r²SCAN+rVV10//rev-vdW-DF2 predicts that the dissociation of adsorbed Cu(CH3C(O)CHC(CH2)O) into adsorbed Cu and adsorbed CH3C(O)CHC(CH2)O on Al-terminated θ-CuAl2(001) (remark: this method puts whole depositions too far uphill; the surface itself rearranges) has a surface reaction energy ΔE, each adsorbate in its own cell of -0.97 eV.